First-principles data

Q: What does r2SCAN+rVV10 give for BaBi4O6Cl2 in I4/mmm?
A: The B/G is 1.80, the longitudinal sound velocity is 3.47 km/s, the vt is 1.96 km/s, the mean sound velocity vm is 2.18 km/s, the TD is 245 K and the minimal lattice thermal conductivity (k_min) is 0.59 W/m·K.

Task: estimate the r2SCAN+U result for Ra2FePuO6 in Fm-3m.
Answer: Fe local moment 3.98 μ_B, Pu local moment 3.00 μ_B and O local moment 0.04 μ_B